First-principles data

Compound, Case, Theory, Remark, Net Ru growth per cycle (300 °C) [atoms/nm²], Net Ru growth per cycle (400 °C) [atoms/nm²]
"ruthenium thermal ALD on Ru(0001), precursor Ru(CH₂CHCHCH₂)(CO)₃, second reactant HI, third reactant H₂", "doses: 10 Pa for 2 s then 100 Pa for 10 s then 100 Pa for 10 s, with 5 s purges", a mean-field microkinetic model on optB88-vdW//rev-vdW-DF2 (worse than guessing on published processes), "this model missed its lab check; the precursor already loosens a ligand as it lands; the model has no sink for the precursor's carbon, so any that stays limits growth; self-limited growth, with solid C favoured", 0.15, 2.2